Calculated properties

| formula | space group | case | method | result |
|---|---|---|---|---|
| baddeleyite (zirconium dioxide) | - | Bi on the Zr site | the study of a defect (r2SCAN, against HSE06's band edges) | defect formation energy E_f (E_F at midgap, most favorable chemical potentials) 0.77 eV |
| ordered Mg0.5Zn0.5S | P-4m2 | Cu in an interstitial position | the study of a defect (r2SCAN, against HSE06's band edges, with one trapped carrier's self-interaction removed) | defect formation energy E_f (E_F at midgap, most favorable chemical potentials) 1.03 eV; interstitial E_f at E_F = E_g/2 (elemental chemical potential) 1.03 eV |
| wurtzite-stannite Cu2MgSiS4 | - | H in an interstitial position | the study of a defect (r2SCAN, against HSE06's band edges) | defect formation energy E_f (E_F at midgap, most favorable chemical potentials) 1.81 eV |
| CuCdGaS3 | Cm | Cr on Ga's site | the study of a defect (r2SCAN, against HSE06's band edges) | defect formation energy E_f (E_F at midgap, most favorable chemical potentials) 0.68 eV; defect formation energy E_f (most stable site, E_F at mid-gap, growth conditions favoring the defect) 0.68 eV |
| chalcopyrite CuInSe2 | I-42d | interstitial Pd | the study of a defect (r2SCAN, against HSE06's band edges) | defect formation energy E_f (E_F at midgap, most favorable chemical potentials) 1.28 eV; interstitial E_f at E_F = E_g/2 (elemental chemical potential) 1.01 eV |
| ordered Hg0.25Zn0.75O | Pmn2_1 | Tl on the Hg site | the study of a defect (r2SCAN, against HSE06's band edges) | defect formation energy E_f (E_F at midgap, most favorable chemical potentials) -0.95 eV; defect formation energy E_f (most stable site, E_F at mid-gap, growth conditions favoring the defect) -0.95 eV |
| SnTaO3 | C2 | H in an interstitial position | the study of a defect (r2SCAN, against HSE06's band edges) | defect formation energy E_f (E_F at midgap, most favorable chemical potentials) 0.01 eV |
| zinc orthotitanate | Imma | F on the O site | the study of a defect (r2SCAN, against HSE06's band edges, with one trapped carrier's self-interaction removed) | defect formation energy E_f (E_F at midgap, most favorable chemical potentials) -1.00 eV |
| In5SnSb3Te | P1 | Cd in an interstitial position | the study of a defect (r2SCAN+rVV10, against HSE06's band edges) | defect formation energy E_f (E_F at midgap, most favorable chemical potentials) 1.26 eV; interstitial E_f at E_F = E_g/2 (elemental chemical potential) 1.10 eV |
| M'-YTaO4 | P2/c | Th on Ta's site | the study of a defect (r2SCAN, against HSE06's band edges) | defect formation energy E_f (E_F at midgap, most favorable chemical potentials) 1.24 eV |
| La3GaO6 | Cmc2_1 | Ar in an interstitial position | the study of a defect (r2SCAN, against HSE06's band edges) | defect formation energy E_f (E_F at midgap, most favorable chemical potentials) 4.01 eV; interstitial E_f at E_F = E_g/2 (elemental chemical potential) 4.01 eV |
| orthorhombic bismuth niobate | - | S in an interstitial position | the study of a defect (r2SCAN, against HSE06's band edges) | defect formation energy E_f (E_F at midgap, most favorable chemical potentials) 1.83 eV; interstitial E_f at E_F = E_g/2 (elemental chemical potential) 1.67 eV |